First-principles data

amorphous In-Zn-O with In:Zn = 1:3, Zn atom (bonded to 4 O; 3.60 Å from the defect) at an O vacancy holding one H (charge +1; as H on metal; the missing O was bonded to 1 In and 3 Zn; nearest metals Zn at 2.0 Å, Zn at 2.0 Å, In at 2.4 Å, Zn at 2.4 Å and Zn at 3.2 Å) | r2SCAN (remark: such values missed their lab check; a learned potential made the glass; the sign means little, as η is near 1) | ⁶⁷Zn quadrupolar coupling constant C_Q: -15.8 MHz | EFG tensor asymmetry: 1
Lu:HfO₂ in the antipolar Pbca phase, 12.5 cation% Lu, with compensating V_O on 3.12% of O sites, zero external stress, random alloy modelled by one Hf₂₈Lu₄O₆₂ SQS | r2SCAN+rVV10 (remark: not checked against measurements) | energy relative to the polar orthorhombic Pca2_1 phase: -6.0 meV per formula unit
interstitial Cl in amorphous InGaZnO4, at a site where it rests at charge -1 as a chloride ion, with Cl bonded to In at 2.50 Å, Ga at 2.58 Å, Ga at 2.68 Å, Fermi level at the conduction band minimum, against ½Cl2 | HSE06 (relaxed in HSE06) (remark: a learned potential made the glass; not checked against measurements; one site in one model; includes a lasting rearrangement of the glass) | formation energy of the defect in the -1 charge state: -0.66 eV
formation of AlI₂* and CH₃CH(CH₂)CH₃* from Al(CH₃CH(CH₂)CH₃)I2* on the Al₃Ta(110) surface terminated by aluminum | harmonic transition-state theory on RPBE//rev-vdW-DF2 (remark: no saddle was found on the path) | log10 of the rate constant of the forward reaction in s⁻¹ at 200 °C: 10.6 | log10 of the rate constant of the forward reaction in s⁻¹ at 300 °C: 11.2 | log10 of the rate constant of the forward reaction in s⁻¹ at 400 °C: 11.6 | log10 of the reverse reaction rate per site in s⁻¹ at unit coverages and 300 °C: 12.2 | common logarithm of the reaction probability per molecule striking the surface from the gas at 300 °C: -0.1
Mo in Im-3m, Al migration by the vacancy mechanism, on Mo's site, paired with a vacancy of Mo | PBEsol on r2SCAN geometries (remark: the same calculation in r2SCAN missed its lab check on differences between solutes) | activation energy for diffusion including vacancy formation, thermal equilibrium vacancies: 4.31 eV | activation energy of diffusion at a fixed vacancy concentration: 1.33 eV
4H-SiC, O–P defect pair (Oᵢ–P(C)), 4H polytype, charge -1, Cs symmetry, local vibrational mode: the only one found about its light atoms, mainly a stretch of Si-O | PBEsol at r2SCAN's lattice (remark: the structure may be metastable in r2SCAN) | ν_harm: 988 cm-1
scission of the B–O bond in the borosilicate glass model cluster B(OH)₂-OSi(OH)₃ by aqueous NH₂O⁻, plus 3 explicit H2O, etchant conc. 1 M, proceeding associatively | PBE0-D3(BJ)/SMD//B3LYP-D4 (remark: this method missed its lab check) | ΔG of the reactant complex vs. separated reactants (25 °C): -43.4 kJ/mol | free energy of the B–O bond-forming transition state TS1 relative to the isolated reactants at 25 °C: -6.0 kJ/mol | ΔG of the adduct intermediate with respect to the separate reactants at 25 °C: -42.9 kJ/mol | free energy of the second transition state (B–O bond breaking) relative to the isolated reactants at 25 °C: 5.5 kJ/mol | product-complex free energy at 25 °C, referenced to the free reactants: -6.7 kJ/mol
the gas-phase reaction MoO2I2 + NH3 → MoO2I(NH2) + HI | ωB97M(2)//PBE0-D3(BJ) (remark: not checked against measurements) | enthalpy of reaction at 298 K: 58.2 kJ/mol
bond scission of adsorbed SiH₂N(CH₃)₂ that gives N(CH₃)₂* and SiH₂* on the Si-terminated (111) surface of NiSi₂ | harmonic transition-state theory on r2SCAN+rVV10//rev-vdW-DF2 (remark: the same calculation in rev-vdW-DF2 missed its lab check on barriers) | log10 of the rate constant of the forward reaction in s⁻¹ at 200 °C: 10.5 | log10 of the rate constant of the forward reaction in s⁻¹ at 300 °C: 11.0 | log10 of the rate constant of the forward reaction in s⁻¹ at 400 °C: 11.4 | log10 of the reverse reaction rate per site in s⁻¹ at unit coverages and 300 °C: 9.2
dried amorphous SiO2, with strained, exposed Si and 1.4 free OH per nm², reaction SiHCl3 → SiHCl2* + Cl* (opening one of the surface's Si-O bonds), 1.45 nm² cell | ωB97M-V//r2SCAN+rVV10 (remark: not checked against measurements; one patch of a glass that a learned potential made; the slab has a lower form) | ΔE, separated reactants → adsorbed products, annealed surface: -1.47 eV
Al2 Ca1 in Fd3̄m, randomly placed Ca atoms on Al sites, 5.9 defects per 100 lattice sites, i.e. 9% of the Al sublattice | r2SCAN on PBEsol geometries | density of states at the Fermi level: 0.45 states/(eV atom)
adsorbate-free NiO(100), simulation cell with a 1.38 nm² cross-section parallel to the surface | r2SCAN+rVV10 | E_HOMO of the slab (vs. vacuum level): -4.81 eV | LUMO energy of the slab with respect to the vacuum level: -2.89 eV
TiN(111) surface with 1 ML of NH at the lattice positions of the next N layer, reaction N-H* + Ru(EtCp)2 → N-Ru(EtCp)* + EtCpH (Ru(EtCp)2 = bis(ethylcyclopentadienyl)ruthenium), in-plane cell area 0.93 nm², pressure of the gas 10 Pa | transition-state theory on r2SCAN+rVV10 (remark: this method missed its lab check on sticking probabilities; a structure isn't fully relaxed; crowded by its periodic images; the path was followed in a higher electronic state) | Arrhenius Ea of the reaction from the adsorbed state at 250 °C: 3.08 eV | lg(A/s⁻¹) for the forward reaction of the adsorbed reactant, T = 250 °C: 13.8 | log10 of the first-order rate constant for reaction of the adsorbed species, in s⁻¹, at 250 °C: -15.9 | log10(k_rev/s⁻¹) at 250 °C: 3.2 | log10 of the reactive uptake coefficient at 250 °C: -24.6
O interstitial in amorphous In-Ga-Zn-O (In:Ga:Zn = 2:1:3), at a site where it rests at charge 0 as a peroxide ion, with O bonded to Zn at 1.95 Å, Zn at 2.13 Å, In at 2.24 Å, and O bonded to Zn at 2.02 Å, Ga at 2.16 Å, Zn at 2.47 Å | DD-PBE0 (remark: a learned potential made the glass; not checked against measurements, and a related check on crystals missed; a single hole may be bound too weakly; one site in one model; includes a lasting rearrangement of the glass; a lower form of another sort isn't counted) | (1-/2-) defect level below the bottom of the conduction band: 1.57 eV | (1-/2-) defect level above the top of the valence band: 1.43 eV
tetragonal (P42/nmc) ZrO2 with Gd on 6.25% of the cation sites and F on 3.12% of the anion sites, stress-free, one quasi-random Zr30Gd2O62F2 cell | r2SCAN+rVV10 (remark: not checked against measurements) | BH: 189 GPa | G_VRH: 73 GPa
amorphous Ta₂O₅ with 4.7 OH/nm², tetrakis(dimethylamido)hafnium adsorbed on a full inhibitor layer of butylphosphonic acid (bound by BuPO3H2 + OH* → PC4H10O3* + H2O; 4.7 per nm²), cell footprint 1.27 nm² | r2SCAN+rVV10 (remark: not checked against measurements; one patch of a glass that a learned potential made; the slab has a lower form) | E_ads of the molecule (negative = bound): -0.72 eV